* TiReSi4 (P4/mmm): r2SCAN compression modulus 197 GPa
* La₁₅CuO₂₄ (C2): HSEsol computed band gap Eg 2.74 eV
* Na₂Si₇As₆ (C2/m): r2SCAN+rVV10, with faces that a learned potential relaxed and DFT didn't formation energy of a 5 nm nanoparticle from MLIP-relaxed slabs (no DFT relaxation) -0.129 eV per atom
* YO(O2) (C2/m): r2SCAN+rVV10 largest atomic magnetic moment 0.56 Bohr magnetons, μ0M 0.00 T, FM stabilisation energy against the most favourable competing order -9.9 meV per magnetic atom